According to r²SCAN, Mg6IrPd5 [#65] has a DOS at the Fermi level (SOC included) of 0.30 per eV per atom.
At the r²SCAN level, Hf4AuC2 [#63] shows a DOS at the Fermi level (SOC included) of 0.38 per eV per atom.
At the r²SCAN level, Y2Pt2Al [#71] shows a DOS at the Fermi level (SOC included) of 0.61 per eV per atom and a cohesive energy including spin-orbit coupling of 5.62 eV/atom.
According to r²SCAN, In2Sn5 [Immm] has a DOS at the Fermi level (SOC included) of 0.48 per eV per atom.
At the r2SCAN+rVV10 level, BaNp2S4 [#63] shows a DOS at the Fermi level (SOC included) of 0.15 per eV per atom.
At the r²SCAN level, RhPtAgIn [#216] shows a DOS at the Fermi level (SOC included) of 0.20 per eV per atom.
According to r²SCAN, Sr5Pa3O12 [#189] has a DOS at the Fermi level (SOC included) of 0.35 per eV per atom.
At the r²SCAN level, ScTaNi2Pt4 [#25] shows a DOS at the Fermi level (SOC included) of 0.54 per eV per atom and a cohesive energy including spin-orbit coupling of 5.91 eV/atom.
At the r²SCAN level, ordered Mg0.5Zn0.5TiPt2 [#166] shows a DOS at the Fermi level (SOC included) of 0.63 per eV per atom and a cohesive energy including spin-orbit coupling of 4.98 eV/atom.
At the r²SCAN level, PdBi [#194] shows a DOS at the Fermi level (SOC included) of 0.43 per eV per atom.
At the r²SCAN level, La6Co2Bi [#71] shows a DOS at the Fermi level (SOC included) of 0.85 per eV per atom.
At the r²SCAN level, Sr5Pt2Au [I4/mcm] shows a DOS at the Fermi level (SOC included) of 0.56 per eV per atom.